DFT results

An O atom (bonded to 2 In and 2 Zn; 2.60 Å from the defect) at an O vacancy holding two H (charge +2; as one H on metal and a hydroxyl; the missing O was bonded to 1 In and 2 Ga; nearest metals Ga at 1.9 Å, Ga at 2.1 Å, In at 2.3 Å, Zn at 2.9 Å and Zn at 3.1 Å) in amorphous InGaZnO4 was studied in LAK on r²SCAN geometries (remark: such values missed their lab check; a learned potential made the glass; includes a lasting rearrangement of the glass), where its ¹⁷O C_Q equals 1.64 MHz.